Computed values

Within r2SCAN meta-GGA, a neutral vacancy on the Mg sublattice (site 3 of 3) in Mg₆VFeO₈ (P4/mmm) (32-atom cell, from the pure elements) (remark: doubtful: the cells may differ in a second way, such as a distortion that only some of them made, so their differences needn't come from the stated change) is found to have an E_f of 2.3 eV.